DFT results

compound	symmetry	functional	volume-normalized absorption cross section of a small nanosphere in water (400–700 nm) [μm²/μm³]	volume-normalized absorption cross section of a small nanosphere in water (700–1350 nm) [μm²/μm³]
Nb3Rh intermetallic	Pm-3n, #223	DFT (r2SCAN)	9.2	2.7
TmAgSn	P63mc	DFT (r2SCAN)	12	2.7
Y6Zn2Ga intermetallic	Immm, #71	DFT (r2SCAN)	23	5.4
Y4PdPt2	R-3m	DFT (r2SCAN)	30	7.2
lanthanum palladium germanide (LaPd6Ge4)	P-6m2, #187	DFT (r2SCAN)	17	6.1
TiMnPt2 intermetallic	P4/mmm, #123	DFT (r2SCAN)	10	3.0
CaRh4In3 intermetallic	P4/mmm, #123	DFT (r2SCAN)	18	5.1
Nb6VPt intermetallic	Pm-3, #200	DFT (r2SCAN)	11	2.9
CaTaRh2 intermetallic	P4/mmm, #123	DFT (r2SCAN)	14	6.2
ZrNb2N	P4/nmm	DFT (r2SCAN)	18	3.8
Y5GeSe4	Immm	DFT (r2SCAN)	20	21
Y2RuCu3Ga4 intermetallic	P-4m2, #115	DFT (r2SCAN)	21	4.7
niobium gallium germanide (Nb6GaGe)	Pm-3, #200	DFT (r2SCAN)	11	4.4
strontium platinum gallium germanide (Sr2Pt3Ga4Ge)	P-4m2, #115	DFT (r2SCAN)	24	4.2
zirconium ruthenium silicide (Zr4Ru7Si6)	Im-3m, #229	DFT (r2SCAN)	8.5	3.3
HfGa3 intermetallic	Pm-3m, #221	DFT (r2SCAN)	14	2.7